Relaxed structures from a DFT study of these cases:
- an O vacancy with added 2 H near the interface of Al2O3 on GaN(0001)
- an O vacancy near the interface of Al2O3 on GaN(0001)

They can include metastable forms and reference structures, such as a clean host or a free molecule. Learned potentials proposed many of the starting structures, and made any amorphous part.

A periodic cell (Al52Ga75H6N75O78, charge +2), relaxed in r2SCAN:
286
Lattice="11.4785 0 0 -0.4415 11.47 0 -0.3313 -0.3754 23.6772" pbc="T T T"
N 7.86 5.503 0.032
N 0.795 10.102 0.048
N 8.737 2.463 0.115
N 2.523 4.013 0.098
N 10.956 4.792 0.141
N 6.959 8.56 0.149
N 6.538 0.179 0.237
N 0.336 1.696 0.202
N 4.751 6.271 0.165
N 3.901 9.37 0.19
N 1.683 7.068 0.254
N 10.048 7.838 0.28
N 9.157 10.894 0.294
Ga 5.162 1.493 0.685
Ga 2.157 2.2 0.721
Ga 7.354 3.744 0.684
Ga 10.471 3.011 0.783
Ga 4.315 4.475 0.761
Ga 1.226 5.252 0.821
Ga 9.574 6.013 0.81
Ga 6.556 6.757 0.779
Ga 3.481 7.578 0.825
Ga 0.342 8.365 0.838
Ga 5.667 9.835 0.833
Ga 2.547 10.636 0.761
Ga 10.966 11.347 0.815
Ga 8.298 0.737 0.86
Ga 8.684 9.086 0.888
N 5.185 1.45 2.673
N 2.112 2.208 2.687
N 10.498 2.978 2.732
N 7.394 3.736 2.681
N 4.308 4.497 2.721
N 6.529 6.793 2.737
N 2.542 10.628 2.72
N 8.285 0.698 2.786
N 1.227 5.27 2.757
N 9.608 6.022 2.757
N 3.437 7.568 2.761
N 0.352 8.336 2.772
N 8.72 9.095 2.811
N 5.647 9.861 2.768
N 10.952 11.381 2.753
Ga 5.639 3.222 3.343
Ga 6.505 0.19 3.375
Ga 3.433 0.942 3.353
Ga 0.352 1.704 3.367
Ga 8.722 2.49 3.378
Ga 2.55 3.983 3.37
Ga 10.939 4.756 3.391
Ga 7.837 5.505 3.369
Ga 4.762 6.279 3.365
Ga 1.672 7.052 3.399
Ga 10.056 7.809 3.395
Ga 6.954 8.575 3.412
Ga 3.87 9.362 3.381
Ga 0.795 10.117 3.408
Ga 9.175 10.889 3.404
N 6.512 0.183 5.329
N 3.424 0.938 5.316
N 0.345 1.697 5.327
N 8.733 2.472 5.339
N 5.639 3.226 5.309
N 2.542 3.987 5.333
N 10.94 4.753 5.346
N 7.843 5.519 5.325
N 4.757 6.292 5.322
N 1.663 7.046 5.348
N 10.058 7.811 5.348
N 3.867 9.358 5.336
N 6.96 8.592 5.36
N 0.783 10.107 5.353
N 9.177 10.884 5.355
Ga 4.316 4.504 5.936
Ga 11.386 -0.083 5.985
Ga 8.279 0.683 5.968
Ga 5.185 1.449 5.957
Ga 2.103 2.203 5.974
Ga 10.504 2.967 5.974
Ga 7.401 3.739 5.96
Ga 1.222 5.264 5.984
Ga 9.607 6.026 5.965
Ga 6.526 6.799 5.956
Ga 3.43 7.569 5.954
Ga 0.342 8.322 5.984
Ga 8.74 9.094 5.976
Ga 5.631 9.874 5.973
Ga 2.544 10.63 5.978
N -0.082 -0.097 7.945
N 8.276 0.67 7.933
N 5.172 1.451 7.916
N 2.097 2.2 7.944
N 10.512 2.956 7.941
N 7.404 3.738 7.922
N 4.318 4.518 7.894
N 9.603 6.019 7.924
N 6.534 6.818 7.91
N 3.421 7.573 7.91
N 0.345 8.31 7.944
N 8.757 9.092 7.934
N 5.626 9.887 7.936
N 2.532 10.626 7.936
N 1.215 5.262 7.965
Ga 8.736 2.451 8.535
Ga 5.627 3.23 8.516
Ga 2.569 3.983 8.532
Ga 7.837 5.531 8.547
Ga 4.762 6.312 8.498
Ga 6.973 8.618 8.521
Ga 3.856 9.355 8.548
Ga 6.5 0.208 8.584
Ga 3.421 0.928 8.577
Ga 0.34 1.669 8.601
Ga 10.907 4.749 8.569
Ga 1.675 7.056 8.571
Ga 10.063 7.79 8.57
Ga 0.783 10.083 8.597
Ga 9.186 10.884 8.567
N 4.775 6.344 10.441
N 8.742 2.452 10.483
N 5.62 3.246 10.471
N 2.606 3.982 10.503
N 7.808 5.532 10.524
N 10.065 7.754 10.534
N 6.986 8.664 10.469
N 3.844 9.356 10.504
N 9.206 10.896 10.52
N 6.458 0.26 10.572
N 3.392 0.92 10.552
N 0.333 1.636 10.598
N 10.884 4.744 10.562
N 1.693 7.027 10.571
N 0.793 10.018 10.568
Ga 7.4 3.715 11.019
Ga 1.229 5.214 11.006
Ga 2.1 2.214 11.146
Ga 10.482 2.929 11.122
Ga 4.373 4.576 11.055
Ga 6.518 6.87 11.074
Ga 3.47 7.577 11.133
Ga 8.778 9.119 11.066
Ga 5.621 9.91 11.066
Ga 8.28 0.673 11.184
Ga 5.093 1.537 11.203
Ga 9.54 6.017 11.232
Ga 0.332 8.239 11.232
Ga 2.525 10.601 11.19
Ga -0.516 11.28 11.263
H 8.352 0.644 12.723
H 3.727 7.481 12.776
O 7.341 3.333 12.863
O 4.884 4.855 12.888
O 1.179 5.013 12.857
O 6.601 7.364 12.873
O 9.101 8.997 12.905
O 5.296 9.894 12.895
O 1.839 2.408 12.986
O 4.6 2.114 13.054
O 10.436 3.006 13.084
O 9.041 6.13 13.112
O -0.232 10.733 13.063
O 2.569 10.803 13.085
O 0.23 7.854 13.171
Al 8.211 7.702 13.645
Al 5.695 3.361 13.685
Al 8.784 2.88 13.845
Al 0.589 3.535 13.773
Al 0.859 6.374 13.924
Al 5.409 8.375 13.888
Al 10.611 9.251 14.025
Al 4.139 10.798 13.974
Al 4.024 5.661 14.228
Al 3.015 2.393 14.341
Al 1.143 11.181 14.26
O 8.672 1.354 14.777
O -0.261 5.219 14.833
Al 9.441 5.719 14.838
H 6.754 5.812 14.777
O 2.432 6.287 14.792
O 6.978 8.632 14.883
O 5.568 0.413 14.953
O 4.096 3.949 14.997
O 5.103 6.835 14.986
O 4.236 9.325 14.998
O 0.44 0.827 15.11
O 8.889 4.05 15.127
O 9.59 7.597 15.088
O 3.111 0.764 15.167
O 6.566 2.97 15.23
O 0.714 9.68 15.213
O 9.469 10.247 15.192
O 1.496 3.133 15.302
Al 10.181 0.504 15.356
O 7.36 5.922 15.538
Al 7.04 1.122 15.566
Al 8.022 9.632 15.961
Al 6.473 7.425 16.218
Al 7.457 4.091 16.345
Al 4.524 0.844 16.468
Al 0.706 1.986 16.575
Al 2.317 6.528 16.572
O 7.28 11.068 16.557
Al -0.223 5.053 16.657
Al 3.999 9.166 16.711
O 10.395 1.394 16.838
Al 4.347 4.032 16.784
O 9.61 5.789 16.863
O 0.638 6.505 16.938
O 2.502 8.248 16.864
Al 0.931 9.196 16.888
Al 9.634 7.576 17.051
O 7.947 8.21 17.074
O 6.179 1.42 17.168
O 3.856 2.402 17.206
O -0.01 3.519 17.446
O 5.956 4.556 17.391
O 3.218 5.279 17.419
O 5.26 8.048 17.367
O 10.717 8.946 17.404
O 3.968 10.779 17.443
O 8.531 3.768 17.762
Al 9.635 2.433 18.003
Al 7.177 0.369 18.076
O 1.571 1.41 18.076
O 1.526 9.902 18.466
O 8.527 1.196 18.737
Al 9.052 5.336 18.7
Al 3.284 2.324 18.903
O 9.689 7.167 18.925
Al 5.041 7.696 19.117
Al 10.285 9.37 19.103
Al 1.544 0.021 19.217
O 5.911 10.812 19.244
O 2.135 3.693 19.296
Al 5.887 4.651 19.267
O 10.74 4.965 19.338
O 8.678 10.127 19.325
O -0.624 11.065 19.308
Al 0.329 3.484 19.384
Al 2.924 5.332 19.404
O 4.641 6.022 19.427
O 1.683 6.66 19.447
O 3.72 8.851 19.393
Al 4.096 10.687 19.379
O 10.601 2.204 19.499
O 3.401 0.631 19.588
O 4.782 3.277 19.635
Al 1.917 8.472 19.639
Al 9.868 0.528 19.7
O 7.551 5.196 19.701
Al -0.198 6.664 19.775
O 6.499 8.114 19.924
Al 7.116 9.707 19.877
O 0.087 8.493 20.024
O 1.58 -0.25 21.14
O 6.731 2.107 21.324
O 0.546 3.662 21.295
O 3.042 5.136 21.304
O 3.969 10.635 21.322
O 9.317 0.638 21.415
O 5.804 4.78 21.488
O 10.756 6.303 21.508
O 2.016 8.679 21.455
O 3.403 2.301 21.566
Al 5.228 2.936 21.566
O 8.976 3.862 21.577
O 7.252 9.767 21.638
Al 3.163 0.478 21.704
Al 7.612 5.137 21.667
O 8.019 6.932 21.713
O 4.815 7.657 21.714
O 10.04 9.278 21.729
Al 0.473 9.629 21.794
Al 8.339 2.143 21.909
Al 2.234 3.651 21.899
Al 6.63 8.08 21.897
Al 10.613 4.52 21.953
Al 4.475 5.905 21.987
Al 3.645 9.018 22.02
Al 9.633 7.53 22.133
Al 8.771 10.488 22.159
H 6.243 -0.224 22.893
H -0.015 1.296 22.858
H 1.35 6.714 22.911
N 5.262 2.874 23.648
N 3.092 0.519 23.664

A periodic cell (Al52Ga75H6N75O78), relaxed in r2SCAN:
286
Lattice="11.4785 0 0 -0.4415 11.47 0 -0.3313 -0.3754 23.6772" pbc="T T T"
N 7.85 5.497 0.037
N 0.791 10.093 0.039
N 8.729 2.46 0.118
N 2.518 4.01 0.077
N 10.946 4.786 0.127
N 6.528 0.174 0.237
N 0.326 1.692 0.197
N 4.74 6.266 0.172
N 6.951 8.556 0.157
N 3.895 9.365 0.19
N 1.673 7.065 0.254
N 10.033 7.836 0.296
N 9.145 10.896 0.289
Ga 5.149 1.489 0.679
Ga 2.15 2.199 0.707
Ga 7.341 3.741 0.685
Ga 10.462 3.011 0.781
Ga 4.304 4.468 0.757
Ga 1.217 5.245 0.807
Ga 9.563 6.006 0.808
Ga 6.546 6.751 0.782
Ga 3.471 7.574 0.825
Ga 0.332 8.362 0.838
Ga 5.657 9.831 0.837
Ga 2.538 10.632 0.753
Ga 10.958 11.34 0.805
Ga 8.286 0.735 0.862
Ga 8.672 9.089 0.893
N 5.167 1.45 2.668
N 2.095 2.207 2.676
N 10.479 2.977 2.728
N 7.375 3.736 2.682
N 4.289 4.495 2.717
N 1.209 5.268 2.747
N 6.512 6.792 2.739
N 2.525 10.628 2.715
N 10.935 11.379 2.744
N 8.266 0.699 2.787
N 9.589 6.02 2.757
N 3.42 7.568 2.759
N 0.335 8.336 2.77
N 8.702 9.096 2.814
N 5.63 9.861 2.771
Ga 5.62 3.221 3.347
Ga 6.484 0.193 3.383
Ga 3.417 0.943 3.354
Ga 0.334 1.703 3.362
Ga 8.701 2.492 3.386
Ga 2.531 3.982 3.369
Ga 10.92 4.756 3.392
Ga 7.817 5.503 3.378
Ga 4.744 6.277 3.37
Ga 1.655 7.05 3.398
Ga 10.038 7.808 3.397
Ga 6.934 8.572 3.42
Ga 3.851 9.361 3.384
Ga 0.778 10.117 3.408
Ga 9.157 10.89 3.406
N 6.484 0.193 5.333
N 3.405 0.942 5.313
N 0.317 1.698 5.316
N 8.702 2.479 5.343
N 5.613 3.232 5.306
N 2.514 3.99 5.325
N 10.91 4.755 5.341
N 7.813 5.518 5.331
N 4.732 6.295 5.319
N 1.639 7.05 5.342
N 10.034 7.811 5.346
N 3.842 9.361 5.334
N 0.759 10.109 5.348
N 6.933 8.592 5.362
N 9.152 10.886 5.351
Ga 4.29 4.508 5.949
Ga 11.362 -0.082 5.989
Ga 8.255 0.686 5.977
Ga 5.161 1.466 5.983
Ga 2.076 2.203 5.973
Ga 10.476 2.968 5.979
Ga 7.364 3.742 5.99
Ga 1.193 5.269 5.986
Ga 9.575 6.027 5.976
Ga 6.495 6.799 5.979
Ga 3.406 7.569 5.966
Ga 0.318 8.324 5.993
Ga 8.714 9.095 5.982
Ga 5.605 9.881 5.979
Ga 2.519 10.634 5.983
N -0.112 -0.098 7.939
N 8.251 0.671 7.929
N 5.146 1.486 7.938
N 2.062 2.195 7.925
N 10.476 2.956 7.935
N 7.355 3.742 7.947
N 4.276 4.529 7.886
N 1.17 5.275 7.945
N 9.559 6.024 7.925
N 6.496 6.818 7.925
N 3.393 7.579 7.91
N 0.311 8.316 7.946
N 8.726 9.092 7.929
N 5.597 9.902 7.928
N 2.501 10.634 7.931
Ga 2.528 3.989 8.526
Ga 6.938 8.626 8.53
Ga 6.471 0.226 8.596
Ga 3.394 0.938 8.584
Ga 0.308 1.668 8.605
Ga 8.697 2.454 8.55
Ga 5.564 3.279 8.617
Ga 10.865 4.753 8.571
Ga 7.798 5.53 8.585
Ga 4.719 6.303 8.552
Ga 1.647 7.06 8.583
Ga 10.027 7.791 8.585
Ga 3.83 9.364 8.552
Ga 0.754 10.088 8.61
Ga 9.158 10.882 8.578
N 2.497 3.97 10.435
N 3.37 0.933 10.55
N 8.705 2.445 10.481
N 10.814 4.747 10.546
N 4.726 6.356 10.465
N 10.027 7.755 10.54
N 6.95 8.686 10.463
N 3.818 9.389 10.486
N 9.184 10.884 10.516
N 6.434 0.289 10.563
N 0.291 1.618 10.594
N 5.522 3.344 10.57
N 7.764 5.528 10.56
N 1.664 7.033 10.569
N 0.766 10.021 10.576
Ga 1.172 5.21 10.981
Ga 2.062 2.226 11.107
Ga 10.447 2.925 11.118
Ga 7.341 3.701 11.081
Ga 6.458 6.882 11.072
Ga 8.738 9.118 11.09
Ga 5.587 9.942 11.084
Ga 8.254 0.669 11.209
Ga 5.073 1.587 11.198
Ga 3.448 7.608 11.155
Ga 0.301 8.233 11.24
Ga 2.504 10.615 11.197
Ga 9.493 6.022 11.265
Ga -0.55 11.267 11.29
Ga 4.12 4.684 11.418
H 8.378 0.476 12.729
O 1.02 4.973 12.804
O 6.538 7.464 12.842
H 3.715 7.715 12.765
O 7.472 3.021 12.855
O 9.061 8.975 12.924
O 5.262 9.995 12.902
O 1.881 2.38 12.956
O 4.688 2.086 13.072
O 10.49 2.919 13.084
O 8.965 6.131 13.139
O 0.198 7.817 13.143
O -0.277 10.694 13.097
O 2.532 10.802 13.084
O 5.888 4.945 13.463
Al 0.625 3.488 13.735
Al 8.133 7.699 13.667
Al 5.909 3.185 13.785
H 6.647 5.444 13.796
Al 8.889 2.804 13.901
Al 0.866 6.34 13.89
Al 5.335 8.444 13.889
Al 4.154 5.567 13.954
Al 4.111 10.938 14.007
Al 10.567 9.166 14.068
Al 3.085 2.378 14.286
Al 1.12 11.059 14.27
O 2.483 6.212 14.649
O 8.756 1.283 14.815
O 4.129 3.866 14.907
O -0.268 5.272 14.851
Al 9.377 5.74 14.897
O 6.954 8.638 14.886
O 5.674 0.441 14.992
O 4.996 6.898 14.96
O 4.231 9.441 14.998
O 3.253 0.733 15.119
O 8.954 4.028 15.126
O 9.597 7.632 15.1
O 0.533 0.726 15.219
O 0.706 9.539 15.204
O 9.476 10.229 15.248
O 6.696 2.895 15.337
O 1.521 3.09 15.258
Al 10.257 0.47 15.417
O 7.5 5.939 15.637
Al 7.134 1.108 15.653
Al 7.997 9.619 15.972
Al 6.46 7.303 16.118
Al 7.486 4.216 16.296
Al 2.497 6.551 16.382
Al 4.598 0.852 16.486
Al 0.761 2.043 16.584
Al -0.089 5.191 16.635
O 7.322 11.066 16.628
Al 4.34 4.032 16.692
Al 4.087 9.195 16.694
O 10.442 1.542 16.807
O 0.776 6.712 16.77
O 2.652 8.231 16.836
Al 0.947 8.903 16.846
O 9.751 5.832 16.947
Al 9.579 7.604 17.052
O 7.936 8.249 17.106
O 3.877 2.408 17.194
O 6.198 1.4 17.253
O 5.321 8.038 17.341
O 5.927 4.556 17.356
O 3.202 5.262 17.363
O 10.721 8.905 17.425
O 0.181 3.667 17.456
O 4.022 10.783 17.478
O 8.541 3.824 17.755
Al 9.586 2.457 18.006
Al 7.191 0.345 18.136
O 1.612 1.42 18.085
O 1.529 9.809 18.43
Al 9.07 5.36 18.704
O 8.551 1.195 18.752
Al 3.303 2.312 18.888
O 9.675 7.194 19
Al 1.583 -0.033 19.149
Al 5.07 7.676 19.064
Al 10.309 9.368 19.094
Al 5.888 4.632 19.196
Al 0.357 3.518 19.349
O 2.178 3.69 19.332
O 5.943 10.777 19.293
O -0.598 11.075 19.26
O 10.727 4.974 19.42
Al 2.919 5.346 19.357
O 4.639 6.008 19.395
O 1.645 6.652 19.429
O 3.753 8.825 19.417
O 8.713 10.137 19.372
Al 4.127 10.663 19.386
O 10.619 2.237 19.455
O 3.421 0.605 19.585
O 4.82 3.249 19.644
Al 1.938 8.456 19.635
Al 9.914 0.547 19.698
O 7.538 5.188 19.699
Al -0.218 6.683 19.831
O 6.502 8.076 19.937
Al 7.154 9.652 19.872
O 0.095 8.515 20.075
O 1.593 -0.291 21.111
O 6.734 2.082 21.337
O 0.549 3.651 21.291
O 3.038 5.154 21.294
O 3.979 10.624 21.334
O 9.348 0.649 21.417
Al 5.234 2.932 21.539
O 5.795 4.771 21.516
O 2.035 8.643 21.459
O 3.408 2.29 21.559
O 8.967 3.855 21.577
O 10.768 6.319 21.559
O 7.261 9.743 21.639
Al 3.16 0.464 21.679
Al 7.597 5.128 21.651
O 8.015 6.917 21.728
O 4.824 7.641 21.738
O 10.033 9.272 21.756
Al 0.479 9.596 21.771
Al 8.343 2.139 21.913
Al 2.242 3.652 21.864
Al 10.612 4.516 21.926
Al 6.626 8.065 21.902
Al 4.471 5.895 21.992
Al 3.657 9.003 22.016
Al 8.771 10.488 22.149
Al 9.62 7.533 22.15
H 6.232 -0.231 22.893
H -0.029 1.298 22.853
H 1.342 6.715 22.911
N 5.254 2.867 23.648
N 3.082 0.514 23.652

A periodic cell (Al52Ga75H6N75O78, charge +4), relaxed in r2SCAN:
286
Lattice="11.4785 0 0 -0.4415 11.47 0 -0.3313 -0.3754 23.6772" pbc="T T T"
N 7.851 5.501 0.03
N 0.798 10.084 0.024
N 8.731 2.459 0.107
N 2.521 4.012 0.104
N 10.948 4.791 0.14
N 6.95 8.555 0.147
N 6.535 0.172 0.232
N 0.335 1.689 0.187
N 4.746 6.272 0.154
N 3.897 9.361 0.202
N 1.679 7.061 0.253
N 10.04 7.835 0.288
N 9.156 10.886 0.293
Ga 5.16 1.487 0.674
Ga 2.153 2.194 0.706
Ga 7.352 3.74 0.676
Ga 8.297 0.733 0.849
Ga 10.468 3.005 0.766
Ga 4.313 4.476 0.756
Ga 1.217 5.248 0.818
Ga 9.565 6.008 0.805
Ga 6.549 6.752 0.773
Ga 3.473 7.566 0.826
Ga 0.338 8.357 0.83
Ga 5.666 9.832 0.834
Ga 2.538 10.631 0.751
Ga 10.968 11.338 0.793
Ga 8.677 9.083 0.884
N 5.181 1.444 2.663
N 2.109 2.2 2.674
N 10.497 2.969 2.717
N 7.39 3.73 2.676
N 4.306 4.494 2.719
N 6.521 6.785 2.735
N 2.537 10.621 2.713
N 10.951 11.373 2.735
N 8.283 0.691 2.777
N 1.222 5.265 2.757
N 9.601 6.014 2.754
N 3.432 7.559 2.765
N 0.349 8.328 2.769
N 8.714 9.088 2.806
N 5.641 9.853 2.77
Ga 3.429 0.937 3.333
Ga 0.348 1.696 3.344
Ga 5.636 3.214 3.325
Ga 2.545 3.974 3.349
Ga 6.502 0.186 3.356
Ga 8.723 2.483 3.356
Ga 10.932 4.745 3.372
Ga 7.831 5.497 3.355
Ga 4.757 6.273 3.361
Ga 1.666 7.044 3.392
Ga 10.05 7.802 3.375
Ga 6.951 8.565 3.397
Ga 3.862 9.354 3.367
Ga 0.789 10.112 3.389
Ga 9.175 10.882 3.381
N 6.509 0.175 5.315
N 3.42 0.932 5.303
N 0.343 1.688 5.31
N 8.735 2.464 5.322
N 5.636 3.216 5.3
N 2.538 3.976 5.319
N 10.933 4.741 5.333
N 7.838 5.511 5.321
N 4.75 6.286 5.336
N 10.05 7.802 5.334
N 3.856 9.348 5.337
N 0.776 10.104 5.341
N 9.179 10.872 5.339
N 1.657 7.038 5.358
N 6.958 8.578 5.351
Ga 8.284 0.673 5.928
Ga 5.181 1.438 5.933
Ga 2.096 2.194 5.949
Ga 7.402 3.726 5.929
Ga 4.308 4.486 5.909
Ga 9.607 6.017 5.937
Ga 6.527 6.791 5.939
Ga 3.422 7.562 5.941
Ga 5.632 9.864 5.928
Ga 2.532 10.63 5.947
Ga 11.382 -0.085 5.966
Ga 10.504 2.954 5.952
Ga 1.214 5.243 5.953
Ga 0.326 8.323 5.952
Ga 8.737 9.087 5.952
N -0.081 -0.098 7.939
N 8.287 0.654 7.893
N 5.171 1.434 7.905
N 2.092 2.196 7.927
N 10.518 2.939 7.93
N 7.41 3.721 7.9
N 4.307 4.494 7.884
N 1.203 5.234 7.946
N 9.607 6.012 7.904
N 6.532 6.807 7.923
N 0.317 8.316 7.922
N 8.745 9.082 7.925
N 5.627 9.868 7.897
N 2.517 10.631 7.919
N 3.41 7.566 7.96
Ga 4.767 6.267 8.437
Ga 6.521 0.181 8.515
Ga 8.743 2.426 8.494
Ga 5.635 3.216 8.474
Ga 2.556 3.964 8.522
Ga 10.892 4.731 8.549
Ga 7.854 5.506 8.504
Ga 1.607 7.031 8.482
Ga 6.968 8.622 8.498
Ga 3.862 9.399 8.476
Ga 9.188 10.876 8.537
Ga 3.407 0.934 8.553
Ga 0.35 1.663 8.599
Ga 10.043 7.78 8.553
Ga 0.772 10.08 8.577
N 8.754 2.418 10.444
N 5.636 3.238 10.442
N 6.499 0.195 10.483
N 3.395 0.932 10.54
N 2.594 3.972 10.508
N 10.865 4.733 10.547
N 7.814 5.515 10.493
N 4.759 6.314 10.477
N 1.63 7.013 10.529
N 10.044 7.743 10.527
N 6.963 8.664 10.485
N 3.834 9.386 10.489
N 9.209 10.879 10.495
N 0.364 1.633 10.628
N 0.784 10.013 10.562
Ga 3.399 7.586 10.666
Ga 6.539 6.86 10.925
Ga 5.175 1.47 11.033
Ga 7.43 3.691 10.967
Ga 4.359 4.52 11.049
Ga 1.203 5.195 10.991
Ga 10.481 2.912 11.096
Ga 8.775 9.115 11.053
Ga 5.605 9.912 11.097
Ga 8.288 0.649 11.155
Ga 2.119 2.219 11.223
Ga 9.533 6.008 11.245
Ga 0.299 8.247 11.219
Ga 2.495 10.627 11.178
Ga -0.53 11.28 11.241
H 8.294 0.588 12.693
O 7.423 3.319 12.809
O 1.127 5.068 12.838
O 6.572 7.321 12.839
O 5.009 1.676 12.943
O 4.847 4.657 12.926
O 9.037 8.994 12.9
O 5.147 10.001 12.937
O 1.917 2.545 13.098
O 10.44 2.981 13.053
O 8.995 6.125 13.117
O -0.3 10.733 13.059
O 2.516 10.926 13.073
O 0.203 7.883 13.152
H 6.239 6.546 13.338
Al 5.81 3.178 13.577
Al 8.254 7.684 13.709
Al 4.55 0.048 13.775
Al 8.816 2.859 13.839
Al 0.493 3.635 13.774
Al 0.784 6.399 13.938
Al 10.559 9.229 14.022
Al 5.354 8.639 14.052
Al 1.065 11.15 14.201
Al 4.003 5.551 14.264
O 8.693 1.325 14.741
Al 2.754 2.557 14.685
O 2.42 6.312 14.732
O 5.007 6.936 14.718
O -0.344 5.21 14.776
Al 9.292 5.698 14.907
O 6.953 8.675 14.888
H 3.172 9.004 14.881
O 5.682 0.278 15.091
O 3.304 0.922 15.095
O 3.931 3.936 15.092
O 8.897 3.987 15.144
O 9.598 7.623 15.07
O 0.487 0.8 15.18
O 6.528 2.943 15.191
O 4.032 9.364 15.152
O 0.756 9.658 15.179
O 9.473 10.242 15.196
Al 10.186 0.496 15.367
O 1.259 3.212 15.412
O 7.416 5.925 15.543
Al 7.104 1.134 15.62
Al 8.031 9.661 16.014
Al 6.571 7.333 16.194
Al 7.409 4.184 16.285
Al 4.615 0.872 16.519
Al 2.299 6.516 16.546
Al -0.237 5.005 16.601
O 7.355 11.115 16.63
Al 0.587 1.974 16.689
O 0.623 6.468 16.835
O 10.33 1.394 16.853
Al 4.331 4.03 16.856
O 9.642 5.795 16.875
O 2.462 8.235 16.85
Al 0.916 9.223 16.882
Al 3.964 9.152 17.023
Al 9.657 7.575 17.057
O 7.975 8.224 17.064
O 6.229 1.479 17.21
O 3.832 2.393 17.235
O 5.29 7.946 17.3
O 5.927 4.576 17.386
O 3.201 5.297 17.417
O 10.723 8.959 17.396
O -0.108 3.52 17.512
O 3.998 10.842 17.504
O 8.486 3.8 17.742
Al 9.605 2.483 18.038
Al 7.203 0.414 18.137
O 1.55 1.403 18.091
O 1.543 9.918 18.442
Al 9.035 5.341 18.69
O 8.526 1.251 18.807
Al 3.27 2.335 18.947
O 9.702 7.208 18.926
Al 5.096 7.649 19.089
Al 10.265 9.356 19.113
Al 1.534 0.017 19.233
O 3.76 8.857 19.174
O 2.11 3.708 19.283
Al 5.89 4.64 19.277
O 8.669 10.146 19.311
O 5.925 10.838 19.273
O -0.627 11.054 19.301
Al 0.302 3.513 19.43
O 10.7 4.982 19.393
Al 2.904 5.341 19.411
O 4.632 6.009 19.43
O 1.664 6.67 19.405
Al 4.122 10.734 19.419
O 10.611 2.204 19.521
O 3.387 0.643 19.619
O 4.769 3.278 19.626
Al 1.924 8.475 19.599
Al 9.88 0.539 19.714
O 7.54 5.215 19.702
Al -0.209 6.678 19.799
O 6.52 8.119 19.903
Al 7.123 9.716 19.887
O 0.105 8.515 20.027
O 1.576 -0.265 21.135
O 6.72 2.102 21.318
O 0.542 3.681 21.31
O 3.024 5.15 21.3
O 3.967 10.607 21.3
O 9.321 0.634 21.426
O 2.064 8.676 21.398
O 5.794 4.775 21.482
O 10.766 6.328 21.53
O 3.391 2.311 21.56
Al 5.225 2.935 21.584
O 8.965 3.865 21.576
O 7.249 9.764 21.643
Al 3.151 0.479 21.696
Al 7.606 5.137 21.669
O 8.013 6.931 21.714
O 4.813 7.666 21.677
O 10.029 9.271 21.711
Al 0.478 9.603 21.763
Al 8.333 2.141 21.9
Al 2.228 3.663 21.912
Al 6.632 8.08 21.899
Al 10.599 4.535 21.952
Al 4.468 5.909 21.974
Al 3.654 9.011 22.048
Al 9.622 7.535 22.143
Al 8.772 10.485 22.16
H -0.017 1.291 22.843
H 6.247 -0.234 22.888
H 1.346 6.7 22.909
N 5.256 2.872 23.645
N 3.092 0.512 23.651
